Computed values

DFT-PBEsol predicts that NaCl-type barium sulfide ((001) biaxial strain, ε_∥ = +2.4%, ε_⊥ = 0) has a mean nearest-neighbour distance of 3.175 Å, a min. Ba–1NN distance of 3.175 Å and a first-shell Ba bond distance (max.) of 3.251 Å.
DFT-PBEsol predicts that B3N2P (I-4m2) (on the lattice of B3N2As) has a mean nearest-neighbour distance of 1.708 Å and an average of the 4 shortest interatomic distances from the P site of 1.901 Å.
DFT-PBEsol gives Nb2AlC (P63/mmc) (on the lattice of Nb2SC) a mean nearest-neighbour distance of 2.283 Å and an average of the 6 shortest interatomic distances from the Al site of 2.619 Å.
DFT (r2SCAN) predicts that Ru3Rh (Pm-3m) has a mean nearest-neighbour distance of 2.681 Å, a length of lattice vector a of 3.791 Å, a mean Rh–neighbor distance (12 nearest neighbors) of 2.681 Å and a mean Ru–neighbor distance (12 nearest neighbors) of 2.681 Å.
DFT-PBEsol predicts that HfSiC2 (P3m1) (-2.4% uniaxial strain along [1-100], other dimensions held) has a mean nearest-neighbour distance of 1.927 Å, a min. Si–1NN distance of 1.841 Å and a first-shell Si bond distance (max.) of 1.992 Å.
DFT-PBEsol gives hafnium monoboride (Fm-3m, no. 225) (lattice fixed to that of HfC) a mean nearest-neighbour distance of 2.305 Å and an average of the 6 shortest interatomic distances from the B site of 2.305 Å.
DFT-PBEsol predicts that ordered Ga0.5Al0.5P (P-4m2, no. 115) ((110) biaxial strain, ε_∥ = +3.6%, ε_⊥ = 0) has a mean nearest-neighbour distance of 2.418 Å, a min. P–1NN distance of 2.418 Å and a first-shell P bond distance (max.) of 2.418 Å.
DFT-PBEsol gives ordered AlAs0.5Sb0.5 (P-4m2, no. 115) ((001) biaxial strain, ε_∥ = +1.5%, ε_⊥ = 0) a mean nearest-neighbour distance of 2.558 Å, a min. As–1NN distance of 2.527 Å and a first-shell As bond distance (max.) of 2.527 Å.
DFT-PBEsol gives cubic lithium antimonide (ε = +1.6% along [110], all other strain components zero) a mean nearest-neighbour distance of 2.810 Å, a min. Sb–1NN distance of 2.809 Å and a first-shell Sb bond distance (max.) of 2.842 Å.
DFT-PBEsol predicts that WMoAgAl5 (P4/mmm, no. 123) (lattice fixed to that of WMoCuAl5) has a mean nearest-neighbour distance of 2.654 Å and an average of the 12 shortest interatomic distances from the Ag site of 2.711 Å.
DFT (r2SCAN) gives antifluorite Rb2S (Fm-3m) (+2.25% uniaxial strain along [001], other dimensions held) a mean nearest-neighbour distance of 3.392 Å, a min. S–1NN distance of 3.392 Å and a first-shell S bond distance (max.) of 3.392 Å.
DFT (r2SCAN) predicts that TiTa2NbN4 (I-4m2, no. 119) (lattice fixed to that of TiTa2NbC4) has a mean nearest-neighbour distance of 2.202 Å and an average of the 6 shortest interatomic distances from the N site of 2.219 Å.